Relaxed structures from a DFT study of NH2 adsorbed on Si/Ti-terminated Ti5Si3(0001)

They can include metastable forms and reference structures, such as a clean host or a free molecule. Learned potentials proposed many of the starting structures, and made any amorphous part.

A slab (H2NSi36Ti54, net moment 3.8 μB), relaxed in rev-vdW-DF2 with the first 48 atoms held:
93
Lattice="12.894 0 0 -6.447 11.1665 0 0 0 22.5" pbc="T T F"
Si 6.447 0.807 6
Si 2.525 1.458 6
Si 10.369 1.458 6
Ti 0 1.858 6
Ti 4.838 2.793 6
Ti 8.056 2.793 6
Si 0 4.529 6
Si 3.922 5.18 6
Si 8.972 5.18 6
Ti 6.447 5.58 6
Ti -1.609 6.515 6
Ti 1.609 6.515 6
Si 6.447 8.251 6
Si -2.525 8.902 6
Si 2.525 8.902 6
Ti 0 9.303 6
Ti -4.838 10.237 6
Ti 4.838 10.237 6
Ti 4.298 0 7.276
Ti 8.596 0 7.276
Ti -2.149 3.722 7.276
Ti 2.149 3.722 7.276
Ti -4.298 7.444 7.276
Ti 4.298 7.444 7.276
Ti 1.609 0.929 8.552
Ti 11.285 0.929 8.552
Ti 6.447 1.864 8.552
Si 3.922 2.264 8.552
Si 8.972 2.264 8.552
Si 0 2.915 8.552
Ti 4.838 4.651 8.552
Ti 8.056 4.651 8.552
Ti 0 5.586 8.552
Si -2.525 5.987 8.552
Si 2.525 5.987 8.552
Si 6.447 6.637 8.552
Ti -1.609 8.373 8.552
Ti 1.609 8.373 8.552
Ti 6.447 9.308 8.552
Si -3.922 9.709 8.552
Si 3.922 9.709 8.552
Si 0 10.36 8.552
Ti 4.298 0 9.829
Ti 8.596 0 9.829
Ti -2.149 3.722 9.829
Ti 2.149 3.722 9.829
Ti -4.298 7.444 9.829
Ti 4.298 7.444 9.829
Ti 0 1.81 11.049
Ti -4.864 10.253 11.043
Ti 4.879 10.262 11.049
Si 6.445 0.78 11.084
Si 2.554 1.472 11.108
Si 10.339 1.475 11.126
Ti 4.865 2.811 11.085
Ti 8.025 2.811 11.089
Si -0.001 4.476 11.124
Si 3.895 5.196 11.086
Si 8.994 5.195 11.084
Ti 6.445 5.548 11.085
Ti -1.584 6.527 11.079
Ti 1.582 6.531 11.08
Si 6.449 8.219 11.108
Si -2.562 8.924 11.119
Si 2.57 8.929 11.124
Ti 0.003 9.275 11.079
Ti 4.322 0.035 12.536
Ti 8.562 0.04 12.539
Ti 2.194 3.721 12.537
Ti 10.692 3.731 12.539
Ti 4.321 7.407 12.537
Ti 8.577 7.406 12.537
Ti 1.529 0.856 13.461
Ti 6.433 1.85 13.475
Si -0.002 2.961 13.529
Ti 4.833 4.654 13.472
Ti 8.061 4.67 13.476
Ti 0 5.609 13.476
Ti -1.579 8.356 13.468
Ti 1.591 8.362 13.477
Ti 6.47 9.417 13.46
Si 3.884 9.689 13.53
Ti 11.293 0.924 13.559
Si -3.872 9.68 13.553
Si 3.933 2.271 13.705
Si 8.928 2.289 13.704
Si -2.496 6.007 13.693
Si 2.498 6.002 13.685
Si 6.446 6.625 13.705
Si -0.003 10.324 13.692
N 12.743 0.092 14.865
H 0.369 0.727 15.498
H 6.019 10.488 15.5

A slab (H2NSi36Ti54, net moment 2.5 μB), relaxed in rev-vdW-DF2 with the first 48 atoms held:
93
Lattice="12.894 0 0 -6.447 11.1665 0 0 0 22.5" pbc="T T F"
Si 6.447 0.807 6
Si 2.525 1.458 6
Si 10.369 1.458 6
Ti 0 1.858 6
Ti 4.838 2.793 6
Ti 8.056 2.793 6
Si 0 4.529 6
Si 3.922 5.18 6
Si 8.972 5.18 6
Ti 6.447 5.58 6
Ti -1.609 6.515 6
Ti 1.609 6.515 6
Si 6.447 8.251 6
Si -2.525 8.902 6
Si 2.525 8.902 6
Ti 0 9.303 6
Ti -4.838 10.237 6
Ti 4.838 10.237 6
Ti 4.298 0 7.276
Ti 8.596 0 7.276
Ti -2.149 3.722 7.276
Ti 2.149 3.722 7.276
Ti -4.298 7.444 7.276
Ti 4.298 7.444 7.276
Ti 1.609 0.929 8.552
Ti 11.285 0.929 8.552
Ti 6.447 1.864 8.552
Si 3.922 2.264 8.552
Si 8.972 2.264 8.552
Si 0 2.915 8.552
Ti 4.838 4.651 8.552
Ti 8.056 4.651 8.552
Ti 0 5.586 8.552
Si -2.525 5.987 8.552
Si 2.525 5.987 8.552
Si 6.447 6.637 8.552
Ti -1.609 8.373 8.552
Ti 1.609 8.373 8.552
Ti 6.447 9.308 8.552
Si -3.922 9.709 8.552
Si 3.922 9.709 8.552
Si 0 10.36 8.552
Ti 4.298 0 9.829
Ti 8.596 0 9.829
Ti -2.149 3.722 9.829
Ti 2.149 3.722 9.829
Ti -4.298 7.444 9.829
Ti 4.298 7.444 9.829
Si 6.439 0.755 11.133
Si 2.561 1.472 11.095
Si 10.353 1.475 11.085
Ti 0.015 1.827 11.071
Ti 4.865 2.809 11.066
Si -0.003 4.488 11.094
Si 3.895 5.197 11.087
Si 9.004 5.193 11.063
Ti 6.451 5.553 11.068
Ti -1.582 6.525 11.091
Ti 1.58 6.521 11.08
Si 6.449 8.212 11.1
Si -2.555 8.913 11.087
Si 2.55 8.906 11.075
Ti -0.002 9.254 11.069
Ti 4.865 10.242 11.086
Ti -4.869 10.253 11.087
Ti 8.022 2.798 11.168
Ti 2.159 3.723 12.534
Ti -4.283 7.433 12.538
Ti 4.288 7.447 12.537
Ti -2.17 11.139 12.541
Ti 2.187 11.135 12.504
Ti 10.734 3.721 12.558
Ti 11.329 0.901 13.423
Ti 4.868 4.623 13.436
Ti 8.056 4.69 13.391
Ti 1.62 0.927 13.471
Ti 0.008 5.558 13.466
Ti -1.616 8.376 13.466
Ti 1.626 8.37 13.453
Ti 6.448 9.281 13.48
Ti 6.45 1.841 13.568
Si 0.008 10.32 13.625
Si 9.018 2.206 13.728
Si 3.952 2.262 13.654
Si 0.007 2.877 13.665
Si -2.481 6.006 13.697
Si 2.501 5.997 13.674
Si 6.441 6.609 13.654
Si -3.964 9.716 13.689
Si 3.967 9.72 13.703
N 7.818 2.141 15.202
H 7.998 1.313 15.781
H 7.728 2.947 15.829
